DFT results

We ran optB88-vdW on the neutral Pt self-interstitial (Pt(i)) in trigonal Sr-Rh-Pt compound Sr6RhPt (P-31c, trigonal) (pure-element reservoirs, 32-atom supercell) (remark: doubtful: it includes the strain energy of another functional's geometry) and found that its formation energy is -1.73 eV.
We ran r2SCAN on a neutral Se vacancy defect (Vac(Se)) in monoclinic NaInSeTe (Cc, monoclinic) (pure-element reservoirs, 32-atom supercell) and found that its formation energy is 2.07 eV.